First-principles data

t-phase Hf$_{0.5}$Zr$_{0.5}$O$_{2}$ (space group P42/nmc) with 6.25 cation% Ge and 6.25 cation% Ce, zero external stress, random alloy modelled by one Hf$_{14}$Zr$_{14}$Ge$_{2}$Ce$_{2}$O$_{64}$ SQS; r²SCAN+rVV10; mean Z* of Ge: 3.81 e; mean Z* of Hf: 5.34 e; mean Z* of Zr: 5.42 e; mean Z* of Ce: 5.40 e; mean Z* of O: -2.64 e